Calculated properties

DyGa3 (space group Pm-3m); r2SCAN meta-GGA (remark: 4f levels left out); calculated bandgap: 0.00 eV
Pr2ScPt2 (space group Immm); r2SCAN meta-GGA; mean atomic volume: 24.6 Å³/atom
CsRbPtGe (space group Ama2, orthorhombic); r²SCAN+rVV10; mass density: 5.82 g/cc; cohesion energy: 3.18 eV atom⁻¹
BaW2P2 (space group I4/mmm), no spin; DFT (PBE); mass density: 8.95 g/cc; cohesion energy: 5.64 eV atom⁻¹; electronic density of states at the Fermi level N(E_F): 0.52 per eV per atom
Al2O3: α-Al2O3 with 1 Ga and 1 O added, and 1 Al removed, structure 574e94; r2SCAN meta-GGA; energy referenced to the starting point: -0.32 eV
Sm₂CuAuPb₂ (space group P3m1, trigonal); DFT (PBEsol); E_f: -0.56 eV atom⁻¹
CaIrO3-type sodium nickel fluoride; r²SCAN, with faces that a learned potential relaxed and DFT didn't; 5 nm particle formation energy from slabs optimized with a machine learning potential rather than DFT: -2.500 eV atom⁻¹
Rh₃Ag/Ru(0001) under −1% strain; VASP (RPBE); d-band center relative to the Fermi level: -1.71 eV; minimum energy change for swapping with a second-layer atom: 0.55 eV; OH adsorption energy minus the scaling prediction: 0.03 eV; overpotential for oxygen electroreduction: 1.20 V